Calculated properties

compound  symmetry  case  functional  remark  result
Ru2FeAl  Fm-3m  +1.6% biaxial strain in the (110) plane, other dimensions held  r2SCAN  not the ground state  near-Fermi-level density of states (DOS, window half-width ≈ 0.2 eV) 0.744 states/eV per atom; average vF 3.433 10⁵ m/s; spin polarization near EF 58.78 %; maximum local spin moment 3.096 μ_B; orbital moment m_orb of the most strongly magnetic element 0.065 μ_B; elastic strain energy 11.30 meV/atom
InTi4N2S  No. 187  (11-20) plane strained biaxially by +1.2%  HSEsol  -  near-Fermi-level density of states (DOS, window half-width ≈ 0.2 eV) 0.382 states/eV per atom; elastic strain energy 4.596 meV/atom; mean in-plane normal stress in the tension-positive convention 4.632 GPa
Sn2Ni3Co  No. 164  -3.6% biaxial (0001) strain at constant perpendicular cell length  r2SCAN  -  near-Fermi-level density of states (DOS, window half-width ≈ 0.2 eV) 0.599 states/eV per atom; elastic strain energy 54.26 meV/atom; mean in-plane normal stress in the tension-positive convention -19.47 GPa
Ti2CrN  P63/mmc  -  PBEsol  -  near-Fermi-level density of states (DOS, window half-width ≈ 0.2 eV) 0.798 states/eV per atom; spin polarization near EF -23.74 %; maximum local spin moment 1.687 μ_B